First-principles data

- Li₃SrNb₄O₁₂ (space group Im3̄), neutral oxygen vacancy defect, periodic cell with 40 atoms: r2SCAN-L D(E) averaged from about 0.4 eV below to about 0.4 eV above EF 0.209 states/eV per atom